Ti2Au2AlTl (space group P-4m2) | MS0 | calculated electronic band gap 0.58 eV
La4Y4BiSb3 (space group I4mm) | PBEsol | calculated electronic band gap 0.00 eV
Ba4SSe3 (space group R-3m), (11-20) surface, 4.6 Å film | HISS | calculated electronic band gap 3.55 eV
CaInClBr2 (space group Cmcm) | PBEsol | calculated electronic band gap 2.92 eV
CaCo2P2(100) slab (space group P4/nmm), thickness t = 7.7 Å | HSE06 | calculated electronic band gap 0.00 eV
LaYCu2Si2 (space group P-3m1), (11-20) surface, 8.3 Å film | PBEsol | calculated electronic band gap 0.00 eV
Y2IrSi2 (space group P4/mbm), (100) surface, 12.9 Å film | HISS+SOC | calculated electronic band gap 0.00 eV
FeCo2 (space group C2/m), (110) surface, 6.8 Å film | HSE06 | calculated electronic band gap 0.00 eV
Mg2ZnSi (space group Amm2) | r²SCAN | calculated electronic band gap 0.00 eV
MgTaRuIr (space group F-43m), (110) surface, 6.6 Å film | LDA | calculated electronic band gap 0.00 eV
V2MoAu (space group P4/mmm) | WC | calculated electronic band gap 0.00 eV
PbSnTe2(11-20) slab (space group R-3m), thickness t = 6.7 Å | HSE06 | calculated electronic band gap 0.00 eV
La4N2O3 (space group C2/m) | HSE12 | calculated electronic band gap 3.01 eV
MnCr2O8 (space group P-3), sheet, 1 layer | HSE06 | calculated electronic band gap 3.01 eV
ordered W0.5Mo0.5SeTe (space group Cm) | evGW0@PBEsol | calculated electronic band gap 1.20 eV
ordered Ta2Ga0.5Al0.5C (space group P-6m2) | HSE06 | calculated electronic band gap 0.00 eV
Ca2MgAsSb(100) slab (space group Cmc2_1), thickness t = 4.4 Å | HSE12s+SOC | calculated electronic band gap 0.86 eV
Sc4CN (space group C2/m), (010) surface, 9.7 Å film | PBEsol | calculated electronic band gap 0.00 eV
PbCGe2Si6 (space group Cm) | HSE06 | calculated electronic band gap 0.00 eV
LiMgSc8Ag2Zn4 (space group P2/m) | BEEF-vdW | calculated electronic band gap 0.00 eV
Ca4Ag2BiSbS8 (space group C2/m) | HSE06 | calculated electronic band gap 1.89 eV
Au6Cu5 (space group Immm) | HSEsol | calculated electronic band gap 0.00 eV
ZrTaN3(001) slab (space group Pnma), thickness t = 12.0 Å | HSE06 | calculated electronic band gap 1.05 eV
RuRh3(110) slab (space group P4/mmm), thickness t = 5.7 Å | PBEsol | calculated electronic band gap 0.00 eV